Calculated properties

Sr2MnRh4Ge3 (space group P-4m2, tetragonal) by r2SCAN (remark: metallic, and in good metals electrons carry most of the heat) → Pugh ratio (K/G) 2.44, longitudinal wave speed c_L 4.82 km/s, transverse sound velocity 2.48 km/s, Debye-averaged speed of sound 2.78 km/s, characteristic Debye temperature Θ 312 K, κ_L,min 0.77 W/m·K
Sc5Ga2Ge (space group I4/mcm, tetragonal) by r2SCAN → calculated band gap E_g 0.0 eV
MgPd3O6 (space group Cmmm, orthorhombic) by r2SCAN → 4d orbital population per Pd atom (occupied states) 8.1, normalized first moment of the occupied Pd 4d projected density of states about the VBM -3.79 eV, 2p orbital population per O atom (occupied states) 4.9, normalized first moment of the occupied O 2p projected density of states about the VBM -4.12 eV
TlFeS2 (space group C2/m, monoclinic) by r2SCAN shifted to the HSE06 gap → calculated onset energy in excess of the band gap E_g 0.18 eV, direct optical absorption onset E_onset at 10 μm⁻¹ 2.69 eV, α_direct at λ = 589 nm 0.00 per μm, ideal solar conversion efficiency of a 0.5 micron thick PV cell without phonon-assisted absorption 11.9 %
Ca3PtSn3Ge2 (space group P-62m, hexagonal) by r2SCAN → 450 nm reflectance 54 %, 550 nm reflectance 56 %, 633 nm reflectance 57 %, 650 nm reflectance 56 %
SrCaPtAu (space group Amm2, orthorhombic) by r2SCAN → 5d orbital population per Pt atom (occupied states) 9.5, Pt 5d-band center vs. E_F (occupied states) -2.53 eV, 5d orbital population per Au atom (occupied states) 9.8, Au 5d-band center vs. E_F (occupied states) -4.93 eV
LaYF6 (space group P42/m) by r2SCAN → 5d orbital population per La atom (occupied states) 0.8, normalized first moment of the occupied La 5d projected density of states about the VBM -1.97 eV, 4f orbital population per La atom (occupied states) 0.2, normalized first moment of the occupied La 4f projected density of states about the VBM -1.08 eV, 4d orbital population per Y atom (occupied states) 0.9, normalized first moment of the occupied Y 4d projected density of states about the VBM -1.91 eV
LaIrPt (space group Imma, orthorhombic) by r2SCAN → ⟨q_Bader⟩(La) 1.50 e, ⟨q_Bader⟩(Ir) -0.73 e, ⟨q_Bader⟩(Pt) -0.77 e
Pt6Cu5Si (space group Cmmm, orthorhombic) by r2SCAN → elastic tensor component C11 303 GPa, elastic tensor component C12 165 GPa, elastic tensor component C13 204 GPa, elastic tensor component C22 302 GPa, elastic tensor component C23 196 GPa, elastic tensor component C33 235 GPa
NbOCl2 (space group C2, monoclinic) by r2SCAN+rVV10 → effective mass of electrons 1.00 mₑ
Cu6Zn3Si (space group P21/m, monoclinic) by r2SCAN → resistivity–mean free path product along the worst axis 15.6 ×10⁻¹⁶ Ω m²
LiPb2GaBr6 (space group R3) by r2SCAN+rVV10 shifted to the HSE06 gap → direct optical absorption onset E_onset at 1 μm⁻¹ 3.33 eV, calculated onset energy in excess of the band gap E_g 0.21 eV, direct optical absorption onset E_onset at 10 μm⁻¹ 3.96 eV, α_direct at λ = 589 nm 0.00 per μm, ideal solar conversion efficiency of a 0.5 micron thick PV cell without phonon-assisted absorption 1.9 %